The (11-20) surface plane of Ga2AlAsSb2 (P3m1, trigonal) (8.5-Å-thick slab) was studied in DFT (LDA), where its conduction band minimum below the vacuum level equals 4.23 eV.
The (100) surface of PdNiSi2 (Pmn21) (6.8 Å film) was studied in DFT-PBEsol, where its surface energy σ equals 1.81 J m⁻².
Within DFT-r2SCAN, Sc4Au4SnGe3 (P-43m, cubic) is found to have a directional harmonic mean hole mass ⟨1/mh*⟩⁻¹ of 0.242 mₑ, a Hill-averaged shear modulus GH of 47.29 GPa, an E_VRH of 123.4 GPa, an alloy formation enthalpy from the F-43m parent compounds ScAuSn and ScAuGe of 11.73 meV atom⁻¹, a ν (Hill average) of 0.305 and a polycrystalline longitudinal sound velocity of 4.407 km/s.
Within DFT-r2SCAN, the (100) surface of BeCdSn2P4 (I-4) (14.2 Å film) is found to have a surface energy σ of 1.03 J m⁻².